Simulation summary

According to GFN1-xTB (tight binding), 3C-SiC (space group F-43m) has an E − E(Cm) of -524.1 meV/atom.
At the PBE+SOC level, SiGe (space group P63/mmc) (remark: doubtful: it includes the strain energy of another functional's geometry) shows an E − E(Cm) of 329.5 meV/atom.